Computed values

r²SCAN+rVV10 predicts that BaLaSb2Se6 (P21/c, #14) has an occupied Sb 5s band center relative to the valence band maximum of -8.69 eV, an antimony 5p occupation number per atom of 2.5, a selenium 4p occupation number per atom of 4.6 and an occupied Se 4p band center relative to the valence band maximum of -2.71 eV.